First-principles data

chalcopyrite AgGaSe2 / r2SCAN+rVV10 / formation enthalpy: -0.51 eV atom⁻¹ [lab value: formation enthalpy -239.4 kJ/mol, or -0.6203 eV/atom (298 K, EMF)]
rhombohedral YZnPO (space group R-3m) / a fit to the RPA's screening (on r2SCAN's bands) / reciprocal screening length: 1.34 Å⁻¹
CaHf2Ir3 (space group P4/mmm) / OFR2 / mass density: 14.88 g/cc / D(EF): 0.45 per eV per atom
orthorhombic NaV2O4 (space group Pmmn) / Meep, on r2SCAN+U with the gap of HSE06 / wire-grid polarization extinction ratio (PER) at 248 nm: 7.2 dB / TM transmittance of the wire grid at 248 nm: 77 %
BaAu4Al4 (space group I4/m), (110) surface / DFT (r2SCAN) / surface energy: 1.02 J/m2
Nb2Te2Se (space group C2/m) / r2SCAN+rVV10 / formation enthalpy: -0.71 eV atom⁻¹
monoclinic SbAsTe3 (space group C2/m), temperature: 900, carriers: electrons, doping: 19 / phonons at Γ and the response to a field (r2SCAN+rVV10) / total (electronic + ionic) dielectric constant passed to AMSET: 99.6 / effective phonon energy for polar optical scattering: 15 meV
orthorhombic Mg3ZnSe4 (space group Pmn2_1) / DFT (r2SCAN) / net magnetic moment μ: 0.00 μ_B/atom
cubic Zr3Cu2O (space group P4_132), (211) surface / r2SCAN+rVV10 / surface energy: 1.91 J/m2
Heusler Co2HfSn (space group Fm-3m), gap: HSE06, wavelength: 365, period: 100, width: 30, height: 180 / Meep, on r2SCAN / wire grid polarizer contrast ratio at 365 nm: 60.0 dB / transmission of the wire grid at 365 nm: 53 %
DyPdZn (space group P-62m) / DFT (r2SCAN) / formation enthalpy: -0.79 eV atom⁻¹
trigonal BaTiTeO6 (space group P312) / hybrid DFT (HSE06) / computed bandgap: 4.16 eV
hexagonal Hf2InP (space group P6_3/mmc) / the bands' velocities (r2SCAN, with PBEsol's spin-orbit correction) / plasma energy ħω_p (r2SCAN): 3.02 eV
tetragonal Li2Ca2Ta3O10 (space group I4/mmm), (100) surface / DFT (r2SCAN) / surface energy: 1.12 J/m2
hexagonal Ni2Si (space group P-62m) / DFT (r2SCAN) / formation enthalpy: -0.53 eV atom⁻¹ [lab value: Ni2Si (Pnma): formation enthalpy -140.7 kJ/mol (298 K)]
monoclinic Sc2SeS2 (space group C2/m), temperature: 300, bands: hse06, carriers: holes, doping: 19 / derived from HSE06 and from r2SCAN's bands fitted to HSE06's (with spin-orbit coupling) / computed energy gap including spin-orbit interaction: 1.51 eV
orthorhombic Cu3Mo2O9 (space group Pnma) / r2SCAN+U / formation enthalpy: -1.44 eV atom⁻¹
orthorhombic Ti3Mo3B4 (space group Amm2), (111) surface / DFT (r2SCAN) / surface energy: 3.36 J/m2
rhombohedral Sc2SBr2 (space group R-3m) / rev-vdW-DF2 / formation enthalpy: -1.85 eV atom⁻¹
orthorhombic SrGeSe2 (space group Pmc2_1) / r2SCAN+rVV10 / rigidity modulus: 27 GPa / Young's modulus of elasticity: 68 GPa
Mg4Te3S (space group Pmm2) / hybrid DFT (HSE06) (remark: without LO-TO splitting) / ω_max(Γ): 318 cm-1
Mg3TeSe2 (space group Cc) / r2SCAN+rVV10 / net magnetic moment μ: 0.00 μ_B/atom
orthorhombic Sc3Fe (space group Cmcm) / DFT (r2SCAN) / net magnetic moment μ: 0.00 μ_B/atom
tetragonal CdSc2O2 (space group I4/mmm) / r2SCAN with the coupling to phonons / γ (r2SCAN, with SOC correction if any): 2.93 mJ/(mol K²)